## B6Co21Nb2 (No. 225)
r²SCAN results
heat of formation: -0.2 eV/atom

## Al3Co4Si (No. 123)
r²SCAN results
heat of formation: -0.5 eV/atom

## La3O3Sb (No. 12)
r²SCAN results
heat of formation: -3.1 eV/atom

## AuGaPt2 (No. 123)
r²SCAN results
heat of formation: -0.4 eV/atom